DFT results

crystal	case	functional	remark	result
isolated neutral V–Ni diatomic system	lowest state found, impact parameter b = 0, vs. E_cm	scalar-relativistic MP2	not checked against measurements	distance of closest approach (at 100 eV) 0.905 Å; distance of closest approach (at 300 eV) 0.702 Å; distance of closest approach (at 1000 eV) 0.514 Å; distance of closest approach (at 3000 eV) 0.3544 Å
monoclinic (P21/c) Hf0.25Zr0.75O2 with Ge on 6.25% of the cation sites	stress-free, one quasi-random Zr23Hf7Ge2O64 cell	HSE06 on r2SCAN+rVV10 geometries	not checked against measurements	energy relative to the polar Pca21 phase -58.4 meV per formula unit